Computed values

| compound | symmetry | theory | remark | excess of the least direct gap over the band gap by DD-r2SCANH [eV] |
|---|---|---|---|---|
| Cs(H2SeO3)(HSeO3) | P1 | DD-r2SCANH with spin-orbit coupling | - | 0.00 |
| wurtzite-derived Zn3MoN4 | - | DD-r2SCANH with spin-orbit coupling | - | 0.28 |
| Rb2NdAs5O15 | Cc | DD-r2SCANH | 4f levels left out | 0.07 |
| PbCuAsS3 | Pmn21 | DD-r2SCANH with spin-orbit coupling | - | 0.02 |